DFT results

| Formula | Symmetry | Case | Theory | Remark | Result |
|---|---|---|---|---|---|
| aqueous cleavage of the Al-O bond of [Al(OH)3-OSi(OH)3]⁻ (a cluster model of a silicate of Al) by H2O2 (keeping its O-O bond) | - | 3 further explicit waters, etchant at 1 mol/L, a path on which the metal first binds the new group | ωB97M-V/C-PCM//B3LYP-D4 | this method missed its lab check; the metal has fewer neighbors than in many solids, so may react far more easily than its film; the metal may hold too few waters; ωB97M-V's barriers on metals are below measured ones; forms with a further bridge, which can be much lower, were left out | Gibbs energy barrier at 25 °C (largest rise from the reactants or any minimum reached first) 86.7 kJ/mol; log10 of the Eyring rate per bond in s⁻¹ (25 °C, 1 mol/L of etchant) -2.4 |
| the reaction cyclo[CH2CH2CH2CHCH2CH2CHCH]* → cod* + H* on Cu(111) | - | cod: 1,5-cyclooctadiene | r2SCAN+rVV10//rev-vdW-DF2 | the same calculation in rev-vdW-DF2 missed its lab check | activation barrier from the adsorbed reactant 0.62 eV |
| gas-phase dissociation n-C3F7⁻ → C3F6 + F⁻ | - | parent molecule: heptafluoropropyl radical | ωB97M-V//ωB97X-D3(BJ) | not checked against measurements | dissociation energy at 0 K 1.21 eV |
| gaseous SnCl3(NHtBu) | - | name: (tert-butylamido)trichlorotin | ωB97M-V//ωB97X-D3(BJ) | not checked against measurements | vertical ionization energy 9.36 eV; vertical electron affinity 0.45 eV; adiabatic electron affinity 1.91 eV; anion vertical detachment energy 3.33 eV |
| (0001)-oriented alpha-quartz SiO2 substrate with 9.7 geminal surface hydroxyls per nm² | - | ordered monolayer of the aminosilane C16H37NSi (O-H* + R-SiMe2(NMe2) → O-SiMe2R* + HNMe2, R = dodecyl), 2.44 molecules per nm², 2 per cell | r2SCAN+rVV10 on rev-vdW-DF2 geometries | not checked against measurements | reaction energy per molecule (from the uncoated surface and the gas, negative if favourable) -1.32 eV |
| clean α-Al2O3(0001) | - | C atom (in C2H3O2; bonded to 2 O and C) of reacted acetic acid (split into C2H3O2 (on Al) and H (on O)), coverage 0.73 per nm² | r2SCAN ΔSCF on r2SCAN+rVV10 geometries | other products may be lower; less sure, as electrons probably drifted into a level that the hole pulls down | core-level C 1s binding energy (from the vacuum level of the adsorbate-free surface, calibrated to one measured line) 294.02 eV |
| complex of one oxygen vacancy and 2 additional fluorine atoms near the boundary between an amorphous Al2O3 film and bixbyite-phase In2O3(001) | - | 0.1 Å into the amorphous Al2O3 from interface 1 | HISS | one site in one model; includes a wider rearrangement of the stack; not checked against measurements | binding energy (positive if bound) relative to 2 free F atoms (charge 0 before and after) 9.77 eV; binding energy (positive if bound) relative to 2 free F atoms (Fermi level at the CBM of bixbyite In2O3) 9.77 eV |
| SiO2 on the (110) surface of Si0.75Ge0.25 constrained in plane to the silicon lattice | - | Ge atom (bonded to 2 Si at 2.42 to 2.53 Å and 1 Ge at 2.47 Å; 2.0 Å from the defect's centre; 6.3 Å into the Si0.75Ge0.25 from the interface) at a Si vacancy (charge 0; 4.5 Å into the Si0.75Ge0.25 from the interface) in a stack | HSE06 ΔSCF | atoms' shifts narrowly missed their lab check; one small model of the interface | core-level Ge 2p binding-energy shift (relative to the mean line inside the Si0.75Ge0.25 without the defect) 0.11 eV |
| a Si dangling bond (backed by two Si and one Ge) near the interface of HfO2/SiO2 on Si0.5Ge0.5(001) strained to Si | - | 0.6 Å into the Si0.5Ge0.5 from interface 4, the lower (001) face of Si0.5Ge0.5 against SiO2, Fermi level at the VBM of Si0.5Ge0.5, against H2 molecules | hybrid DFT (HSE06) | one site in one model; not checked against measurements | formation energy from the H-passivated site (charge +1) 1.40 eV; formation energy from the H-passivated site (charge 0) 1.03 eV; formation energy from the H-passivated site (charge -1) 1.32 eV |
| gas-phase reaction TeHEt → Te + C2H6 | - | - | ωB97M(2)//PBE0-D3(BJ) | not checked against measurements; the products need a change of spin | activation enthalpy at 298 K (one step) 161.1 kJ/mol |
| elementary step SiH_ad → H_ad + Si_ad on the Rh(111) surface in the presence of 7.0 coadsorbed SiCl per nm² | - | 1.01 nm² cell | harmonic transition-state theory on rev-vdW-DF2 | this method missed its lab check on clean surfaces' barriers; the barrier may be too high, as the path starts above the reactants' lowest state; the layer rearranges into a higher form than its reference, and a lower one may exist | log10 of the forward rate constant in s⁻¹ (200 °C) 4.0; log10 of the forward rate constant in s⁻¹ (300 °C) 5.6; log10 of the forward rate constant in s⁻¹ (400 °C) 6.8; log10 of the backward rate constant in s⁻¹ (300 °C, per site at unit coverages) 5.4 |
| AlHI2 adsorbed on Al/Rh-terminated RhAl(110) | - | - | optB88-vdW//rev-vdW-DF2 | the same calculation in rev-vdW-DF2 missed its lab check on binding energies; a bond is so stretched that an adsorbate may be little more than its pieces; some starts fell apart, so it may be short-lived | harmonic free energy of adsorption at 10 Pa (200 °C) -1.62 eV; harmonic free energy of adsorption at 10 Pa (300 °C) -1.36 eV; harmonic free energy of adsorption at 10 Pa (400 °C) -1.10 eV |
| Fd-3m Si with [Pb_Si] = 1.5×10²¹ cm⁻³ (3.12% of lattice sites) | - | periodic array of neutral dopants, at the undoped r2SCAN lattice, no spin-orbit coupling | DFT (r2SCAN) | not checked against measurements | shift of the valence band edge on doping (aligned at the host's cores) 0.111 eV; spectral weight kept by the valence band edge 91 %; share of the valence band edge on Pb 8.9 %; shift of the conduction band edge on doping (aligned at the host's cores) -0.010 eV; spectral weight kept by the conduction band edge 95 %; share of the conduction band edge on Pb 5.7 % |
| 4H-SiC | P63mc | F on C's site next to a vacancy of Si, 4H polytype, charge +2, spin 3/2, on the hexagonal site of Si and the quasi-cubic site of C, about Cs symmetry, nucleus: F with 2 Si at 1.89 to 1.90 Å, part of the defect, 3.29 Å from the atom with the most spin | hybrid DFT (HSE06) | a state with opposed spins is lower; not HSE06's ground state | net spin on the atom (in its Voronoi cell) 0.022 electrons; net p spin on the atom (in its PAW sphere) 0.006 electrons |
| (2×1)-reconstructed Si(100) surface with each dimer capped by one NH2 and one H and all NH2 on the same side of the row | - | band of the antisymmetric N-H stretch of weakly hydrogen-bonded NH2 bonded to Si (one mode per cell) at the reacting site after the step N-H* + SiMe3(NMe2) → N-SiMe3* + HNMe2, 1.2 nm² cell | rev-vdW-DF2 | the product may have lower forms | harmonic wavenumber 3470 cm-1 |
| the gas-phase reaction Se(vinyl)Cl → SeCl + vinyl | - | - | ωB97M-V//PBE0-D3(BJ) | not checked against measurements | bond dissociation enthalpy at 298 K 295.6 kJ/mol; Gibbs energy of reaction at 298 K and 1 bar 248 kJ/mol; Gibbs energy of reaction at 500 K and 1 bar 215 kJ/mol; Gibbs energy of reaction at 700 K and 1 bar 182 kJ/mol |